First-principles data

CrTa5S4 (Aem2) by DFT (r2SCAN) -> E_form -0.74 eV/atom
Mg22SnTe24 (P1), (100) surface by r²SCAN+rVV10 -> surface energy γ 0.42 J m-2